First-principles data

- FeCoB2 (space group P21/m): PBE N(E) within ~0.4 eV of E_F 0.654 states/eV per atom, spin polarization near E_F -52.05 %, largest atomic spin magnetic moment 1.131 μB
- InGa2Bi3 (space group P3m1): PBE (remark: doubtful) N(E) within ~0.4 eV of E_F 0.150 states/eV per atom
- PdSe2 (space group Pbca): optB88-vdW N(E) within ~0.4 eV of E_F 0.554 states/eV per atom
- WMo3N4 (space group P-3m1), neutral W vacancy, 32-atom cell: WC N(E) within ~0.4 eV of E_F 0.379 states/eV per atom
- CoNiGeSi (space group Pmn21), neutral Si-on-Ge antisite, 32-atom cell: PBEsol N(E) within ~0.4 eV of E_F 0.375 states/eV per atom
- WMo2C3 (space group P-6m2), neutral N in an interstitial position, 24-atom supercell: LAK N(E) within ~0.4 eV of E_F 0.164 states/eV per atom
- W3MoGeSi7 (space group Amm2), Hf substitutional on W (next to 10 Si), substituted fraction x = 1/6: PBEsol N(E) within ~0.4 eV of E_F 0.214 states/eV per atom
- Pd4Ni2Ge3 (space group Amm2), Li substitutional on Pd (site 3 of 3), 25% Li-doped: LDA N(E) within ~0.4 eV of E_F 0.211 states/eV per atom
- tetragonal molybdenum digermanide, Pb substitutional on Mo, 1-in-9 doping, with +1% equibiaxial strain parallel to (001): PBEsol N(E) within ~0.4 eV of E_F 0.326 states/eV per atom
- CoNiSi4 (space group R-3m), neutral Ni self-interstitial, 24-atom supercell: PBEsol N(E) within ~0.4 eV of E_F 0.208 states/eV per atom
- PtSSe (space group P-3m1), Br substitutional on S, substituted fraction x = 1/8: PBE+D3(BJ) N(E) within ~0.4 eV of E_F 0.275 states/eV per atom
- SbNbS4 (space group P-6m2): rVV10 N(E) within ~0.4 eV of E_F 0.595 states/eV per atom
- TaMoN2 (space group P-6), Nb substituting for Ta (6-fold site), 16.7% Nb: r²SCAN N(E) within ~0.4 eV of E_F 0.498 states/eV per atom
- germanium (Ge): LDA N(E) within ~0.4 eV of E_F 0.033 states/eV per atom, Voigt–Reuss–Hill shear modulus 47.59 GPa, E_Hill 115.9 GPa, elastic tensor component C11 114.7 GPa, elastic tensor component C12 45.45 GPa, elastic tensor component C44 58.90 GPa; vs experiment: shear modulus 56.4 GPa (treated as isotropic solid), Young's modulus 133 GPa (polycrystal, 298 K), C11 128.5 GPa (300 K), C12 48 GPa (cubic, single crystal, 298 K), C44 67 GPa (single crystal, 293 K, ultrasonic)
- Sc6NiTe2 (space group P31m), Br substitutional on Te, substituted fraction x = 1/6: PBEsol N(E) within ~0.4 eV of E_F 1.066 states/eV per atom
- PrYAl4 (space group F-43m), Ge substitutional on Al, 25% Ge-doped: PBEsol N(E) within ~0.4 eV of E_F 1.779 states/eV per atom, spin polarization near E_F 72.88 %, cell spin magnetic moment 2.325 μB, largest atomic spin magnetic moment 2.096 μB
- Ga4N3P (space group P3m1), Mg substitutional on Ga (site 2 of 4), substituted fraction x = 1/16: PBEsol N(E) within ~0.4 eV of E_F 0.056 states/eV per atom
- PbSi3C3Sn, neutral vacant C site (site 1 of 3) in a sheet, 32-atom supercell: PBEsol (remark: doubtful) N(E) within ~0.4 eV of E_F 0.119 states/eV per atom
- TiTaSi4 (space group F222), Sc substitutional on Ta, 25% Sc-doped: PBEsol N(E) within ~0.4 eV of E_F 0.276 states/eV per atom
- SnSi3CGe3 (space group Pm): WC N(E) within ~0.4 eV of E_F 0.195 states/eV per atom
- TiSnS2Se2 (space group P3m1), Bi substitutional on Sn, substituted fraction x = 1/4: r²SCAN N(E) within ~0.4 eV of E_F 0.198 states/eV per atom
- BiVS4 (space group P-6m2), Pb substitutional on Bi, substituted fraction x = 1/4: LDA N(E) within ~0.4 eV of E_F 0.685 states/eV per atom
- InGaAsSb (space group P3m1), Si substitutional on Ga, substituted fraction x = 1/9: TPSS N(E) within ~0.4 eV of E_F 0.164 states/eV per atom
- Zr6CN3 (space group R3): PBE N(E) within ~0.4 eV of E_F 0.550 states/eV per atom
- Si7C5Ge2 (space group P1), neutral vacant Ge site (site 1 of 2), 28-atom supercell: PBE N(E) within ~0.4 eV of E_F 0.134 states/eV per atom
- LiTi3S6 (space group P-3m1), neutral Ti-on-Li antisite, 40-atom cell: GFN1-xTB (tight binding) (remark: doubtful: it relaxed to a cell whose proportions differ from the given one's by over 8%) N(E) within ~0.4 eV of E_F 1.070 states/eV per atom
- Fe2CoNi (space group P4/mmm), neutral Ni-on-Co antisite defect, 32-atom supercell: PBEsol N(E) within ~0.4 eV of E_F 1.128 states/eV per atom, spin polarization near E_F -70.10 %, cell spin magnetic moment 61.1 μB, largest atomic spin magnetic moment 2.673 μB
- PtCuAl4 (space group P4/mmm), Co substituting for Cu, 1 in 4: PBEsol N(E) within ~0.4 eV of E_F 0.402 states/eV per atom
- Sr3HfTa2O9 (space group Cmmm): PBE N(E) within ~0.4 eV of E_F 0.184 states/eV per atom
- TaW3Si8 (space group Fmmm), neutral vacant Si site (next to 5 Si, 2 Ta and 3 W), 24-atom supercell: PBE N(E) within ~0.4 eV of E_F 0.360 states/eV per atom
- Ir4PdPtNi2Si8 (space group Cm): PBE N(E) within ~0.4 eV of E_F 0.260 states/eV per atom, alloy formation enthalpy from the Pm parent compounds Ir2PtNiSi4 and Ir2PdNiSi4 -0.344 meV per atom
- InAl5 (space group C2/m), neutral vacant In site, 36-atom supercell: PBE N(E) within ~0.4 eV of E_F 0.426 states/eV per atom